Simulation summary

According to rev-vdW-DF2//r2SCAN+rVV10, the reaction N-H* + Hf(NMe2)4 → N-Hf(NMe2)3* + HNMe2 (Hf(NMe2)4 = tetrakis(dimethylamido)hafnium) on aminated m-HfO2(001) (3.8 μ-NH2 and 3.8 μ-OH per nm²) (1.06 nm² cell) (remark: not checked against measurements; the slab has a lower form) has a reaction energy with the products still adsorbed, referenced to the separated reactants of -1.08 eV, a reaction energy to the fully separated products, referenced to the separated reactants of -0.81 eV, a reaction energy from the separated reactants to the separated products, with the surface annealed of -0.87 eV and an E_des of the gaseous product of 0.27 eV.

According to optB88-vdW//r2SCAN+rVV10, the reaction Hf(MeCp)2Me2 → Hf(MeCp)2Me* + Me* (Hf(MeCp)2Me2 = dimethylbis(methylcyclopentadienyl)hafnium) on bare Cu(111) (1.48 nm² cell) (remark: not checked against measurements) has a reaction energy with the products still adsorbed, referenced to the separated reactants of -0.72 eV.

According to rev-vdW-DF2//r2SCAN+rVV10, the reaction MoF6 → MoF5* + F* at a full inhibitor layer of (dimethylamino)trimethylsilane (bound by SiMe3(NMe2) → SiC5H14N* + ½ H2; 2.0 per nm²) on bare W(110) surface (1.48 nm² cell) (remark: not checked against measurements; the inhibitors move aside, over an unknown barrier) has a reaction energy with the products still adsorbed, referenced to the separated reactants of -3.72 eV.

According to optB88-vdW//r2SCAN+rVV10, the reaction [C6H6O3P]* + Ru(tmm)(CO)3 → [C6H6O3P]Ru(tmm)(CO)2* + CO (Ru(tmm)(CO)3 = tricarbonyl(trimethylenemethane)ruthenium) at a full inhibitor layer of phenylphosphonic acid (bound by PhPO3H2 + OH* → PC6H6O3* + H2O; 3.4 per nm²) on amorphous SiO2 with 4.1 OH/nm² (1.45 nm² cell) (remark: not checked against measurements; one patch of a glass that a learned potential made; the slab has a lower form) has a reaction energy with the products still adsorbed, referenced to the separated reactants of 0.69 eV and a reaction energy to the fully separated products, referenced to the separated reactants of 0.92 eV.

According to rev-vdW-DF2//r2SCAN+rVV10, the reaction O-H* + MoO2Cl2 → O-MoO2Cl* + HCl at a full inhibitor layer of octylphosphonic acid (bound by OctPO3H2 → OctPO3H2*; 4.5 per nm²) on amorphous Al2O3 with 7.2 OH/nm² (1.11 nm² cell) (remark: not checked against measurements; one patch of a glass that a learned potential made; the reference layer relaxed to a lower form; the slab has a lower form) has a reaction energy to the fully separated products, referenced to the separated reactants of 2.29 eV.

At the optB88-vdW//r2SCAN+rVV10 level, the reaction [C5H4N]* + MoO2Cl2 → Cl* + [C5H4N]MoO2Cl* at a full inhibitor layer of pyridine (bound by pyridine → C5H4N* + ½ H2; 4.6 per nm²) on bare Mo(110) surface (1.54 nm² cell) (remark: not checked against measurements) shows a reaction energy with the products still adsorbed, referenced to the separated reactants of -0.20 eV.

At the rev-vdW-DF2//r2SCAN+rVV10 level, the reaction Ru(acac)3 → C15H20O6Ru* + H* (by C-H scission; Ru(acac)3 = tris(acetylacetonato)ruthenium) on bare Ru(0001) surface (1.57 nm² cell) (remark: not checked against measurements) shows an E(adsorbed products) − E(separated reactants), with the surface annealed of -3.70 eV.

At the r2SCAN+rVV10 level, the reaction [CH3O]* + Mo(CO)6 → [CH3O]Mo(CO)5* + CO at a full inhibitor layer of trimethoxy(propyl)silane (bound by Si(nPr)(OMe)3 → SiC5H13O2* + CH3O*; 1.7 per nm²), less one molecule per cell, on pristine TiN(100) (1.78 nm² cell) (remark: not checked against measurements; other bonds change too) shows a reaction energy with the products still adsorbed, referenced to the separated reactants of -1.74 eV and a reaction energy to the fully separated products, referenced to the separated reactants of -0.44 eV.